{"formula": "ordered GaP0.75Sb0.25", "sg": "I-42m, no. 121", "xc": "DFT (LDA)", "formation energy per atom [eV atom⁻¹]": -0.29}
{"formula": "Bi2SrBaO6", "sg": "Cm, no. 8", "xc": "DFT-PBEsol", "formation energy per atom [eV atom⁻¹]": -1.88}
{"formula": "YPtSn", "sg": "F-43m", "xc": "DFT-HSE06", "formation energy per atom [eV atom⁻¹]": -1.18}
{"formula": "C6H5ClN2", "sg": "P-1, no. 2", "xc": "r2SCAN+D4", "formation energy per atom [eV atom⁻¹]": -0.08}